DFT results

Crystal  Symmetry  System  Functional  Remark  Result
boron nitride  F-43m  N substituting for B at an undissociated screw dislocation, Burgers vector 1/2⟨110⟩, line along ⟨110⟩, lowest-energy core found, one defect per 10.2 Å of dislocation line  HSE06 on r²SCAN geometries  not checked against measurements  transition level above the bulk valence band (0/-1, in the bulk) 4.81 eV; transition level above the bulk valence band (-1/-2, in the bulk) 5.40 eV
silicon  Fd-3m  interstitial argon atom at a pure-edge Lomer dislocation, Burgers vector 1/2⟨110⟩, line along ⟨110⟩, glide plane (001), core structure: 5/7 ring, one defect per 15.4 Å of line  DFT (r2SCAN)  not checked against measurements; the crystal between the cell's cores is strongly sheared  transition level above the bulk valence band (+1/0, in the bulk) 0.21 eV; transition level above the bulk valence band (0/-1, in the bulk) 0.75 eV
silicon carbide  P6₃mc  substitutional Ni on the Si site at the Si-core vacancy-type Frank partial, 4H polytype, b = 1/4[0001], line direction ⟨11-20⟩, fault plane (0001), lowest-energy core found, one defect every 12.3 Å along the line  DFT (r2SCAN)  not checked against measurements  transition level above the bulk valence band (0/-1, at the core) 1.18 eV; transition level above the bulk valence band (+1/0, in the bulk) 0.33 eV; transition level above the bulk valence band (0/-1, in the bulk) 0.76 eV; transition level above the bulk valence band (-1/-2, in the bulk) 2.13 eV